Calculated properties

AgI in #62 | HSE06+D3 | net magnetic moment: 0.00 μB/atom